First-principles data

β-Si3N4, iron incorporated on the silicon sublattice (Fe_{Si}), charge 0, spin 2, about Cs symmetry, nucleus: N with 2 Si at 1.70 to 1.71 Å and 1 Fe at 1.86 Å, 1.86 Å from the atom with the most spin, mean of 2 alike by HSE06 (remark: the ground state is unsure) => ¹⁴N Fermi contact hyperfine constant 5.87 MHz, ¹⁴N anisotropic hyperfine constant b (A∥ = a + 2b) 1.44 MHz, C_Q(¹⁴N) -0.84 MHz, asymmetry parameter η 0.62, atomic spin population (Voronoi partitioning) 0.140 electrons, s-orbital spin population in the atom's PAW sphere 0.009 electrons
wurtzite GaN in P63mc, cobalt incorporated on the gallium sublattice (Co_{Ga}), charge -1, spin 3/2, about C3v symmetry, nucleus: N with 4 Ga at 1.93 to 1.96 Å, 4.92 Å from the atom with the most spin, mean of 6 alike by r2SCAN on HSE06 geometries (remark: in a test radical the isotropic part was over 25% off the all-electron value) => ¹⁴N Fermi contact hyperfine constant 0.75 MHz, ¹⁴N anisotropic hyperfine constant b (A∥ = a + 2b) 0.12 MHz
Si2N2O in Cmc21, oxygen divacancy (Va_{O}–Va_{O}), charge +1, spin 1/2, about Cs symmetry, nucleus: N with 3 Si at 1.69 to 1.75 Å, 1.69 Å from the atom with the most spin, mean of 2 alike by HSE06 (remark: this charge is never the stable one) => ¹⁴N Fermi contact hyperfine constant 11.9 MHz, ¹⁴N anisotropic hyperfine constant b (A∥ = a + 2b) 2.78 MHz, C_Q(¹⁴N) -1.93 MHz, asymmetry parameter η 0.45, atomic spin population (Voronoi partitioning) 0.053 electrons, s-orbital spin population in the atom's PAW sphere 0.005 electrons
wurtzite AlN in P63mc, P on Al's site, charge +1, spin 1/2, about Cs symmetry, nucleus: N with 1 P at 1.75 Å and 3 Al at 1.93 to 1.96 Å, 1.75 Å from the atom with the most spin by HSE06 (remark: this charge is never the stable one) => ¹⁴N Fermi contact hyperfine constant 49.5 MHz, ¹⁴N anisotropic hyperfine constant b (A∥ = a + 2b) 3.20 MHz, C_Q(¹⁴N) 2.32 MHz, asymmetry parameter η 0.33, atomic spin population (Voronoi partitioning) 0.088 electrons, s-orbital spin population in the atom's PAW sphere 0.015 electrons